Calculated properties

loss of one H atom from adsorbed SiHF₃ to the Ir(211) surface, leaving SiF₃* and H* by RPBE//rev-vdW-DF2 (remark: it probably has a faster way to split; DFT didn't follow the whole path) -> apparent activation barrier, referenced to the gas-phase reactant 1.05 eV
gaseous Ag(PF3), name: (trifluorophosphine)silver by ωB97X-D3(BJ) -> Hirshfeld charge on Ag 0.01 e, q_Hirshfeld(PF3) -0.01 e, Ag Hirshfeld spin population 0.84, Hirshfeld spin population on the trifluorophosphine ligand 0.16
N dangling bond (backed by three Ga) near the interface of Si₃N₄ on GaN(11̄00), 1.0 Å into the GaN from interface 2, total charge 0, reaction: N• + H2 → N-H + H by HSE (remark: one path at one site in one model; the start was held apart, and is no minimum; not checked against measurements) -> EIS relative to neutral DB + H₂(g) 1.06 eV
SiO2 on Si3N4, Si atom (bonded to 1 O at 1.65 Å and 3 N at 1.65 to 1.75 Å; 1.6 Å from the defect's centre; 0.3 Å into the amorphous SiO2 from the interface) at an O vacancy (charge 0; 1.4 Å into the amorphous SiO2 from the interface) in a stack by HSE06 ΔSCF (remark: atoms' shifts narrowly missed their lab check; one small model of the interface; atoms move off their sites; the frozen core made Si's shifts 12% too large in test molecules; includes this model's interface dipole) -> Si 2p core-level shift with respect to the mean binding energy in the interior of a-Si₃N₄ without the defect -0.40 eV
O at the symmetric [12̄10] tilt grain boundary with (101̄1) boundary plane in hcp Ti, most stable interstitial segregation site, A = 0.78 nm² per solute atom by r²SCAN (remark: this method missed its lab check) -> solute trapping energy relative to an interstitial site in bulk Ti, negative if trapped -0.05 eV
HfO₂ (polar orthorhombic Pca2₁) doped with Ba on 3.12% of the cation sublattice and charge-balanced by vacancies on 1.56% of O sites, (111) film, -2% epitaxial strain, one Hf₃₁BaO₆₃ SQS supercell by r2SCAN+rVV10 (remark: not checked against measurements) -> unit-cell edge length a 5.207 angstrom, b-axis lattice constant 4.982 angstrom, cell parameter c 5.031 angstrom
loss of one H atom from adsorbed BH₃ to the Ru(101̄1) surface, leaving BH₂* and H* by r2SCAN+rVV10//rev-vdW-DF2 (remark: the same calculation in rev-vdW-DF2 missed its lab check) -> Ea from the adsorbed reactant 0.12 eV, apparent activation barrier, referenced to the gas-phase reactant -3.18 eV
partially F-terminated AlN(0001) (three F to every four top Al atoms), surface Al atom (bonded to 3 N and F; 1.8 Å below the adsorbate-free surface's top heavy atom) beside intact adsorbed HfCl4, surface coverage 1.00 nm⁻² by PBEsol ΔSCF on r2SCAN+rVV10 geometries (remark: its lab check passed, but had no case like this; the slab has an unscreened polarization field; the slab's own field lowers the top's lines by roughly 0.55 eV against the substrate's; its calibration, in a metal, may not carry over; a bond of the surface opens) -> Al 2p3/2 core ionization energy (relative to the vacuum level of the surface with no adsorbate, calibrated using one experimental peak) 80.66 eV
bixbyite Dy₂O₃, Ta-on-Dy substitution, substitutional on Wyckoff letter d (multiplicity 24), surrounded by 6 oxygen atoms averaging 2.28 Å away by HSE -> upper limit of the stable charge-state range 2 e, lowest value of q among the stable charge states -1 e
H_i near the SiO₂/Si(001) interface in model 3, d = 0.5 Å from interface 1 into a-SiO₂, bonding: 1 Si (q = +1), 1 Si (q = -1) by r²SCAN (remark: one site in one model; one charge is only metastable; the same calculation in HSE06 missed its lab check) -> energy of the +1/-1 charge transition level above the valence-band maximum of silicon 1.03 eV
pseudomorphic V on Nb(110) by GGA-PBEsol (remark: the same calculation in r2SCAN+rVV10 missed its lab check on wetting) -> differential formation energy per atom of monolayer 1, unstrained bulk metal reference (wetting if negative) 0.40 eV, differential formation energy per atom of monolayer 2 (reference: unstrained bulk metal) -0.03 eV, differential formation energy per atom of monolayer 3 (reference: unstrained bulk metal) 0.11 eV, Δγ = (EML/sub − E_sub − N E_bulk)/A 0.84 J m⁻², energy cost per atom of placing the first monolayer in the second layer, with the substrate's top layer above it -0.27 eV
OH-terminated amorphous SiO₂ (4.1 OH nm⁻²), RuO4 adsorbed on a full inhibitor layer of butyltrihydroxysilane (bound by Si(nBu)(OH)3 + H* → SiC4H11O2* + H2O; 2.8 per nm²), less one molecule per cell,, in-plane cell area 1.45 nm² by transition-state theory on optB88-vdW//r2SCAN+rVV10 (remark: not checked against measurements; one patch of a glass that a learned potential made; the slab has a lower form; with estimated vibrations) -> activation energy for molecular desorption from the Arrhenius equation at 250 °C 0.63 eV, common logarithm of k_des in s⁻¹ for the molecularly adsorbed species leaving intact at 150 °C 7.9, common logarithm of k_des in s⁻¹ for the molecularly adsorbed species leaving intact at 250 °C 9.4, common logarithm of k_des in s⁻¹ for the molecularly adsorbed species leaving intact at 350 °C 10.3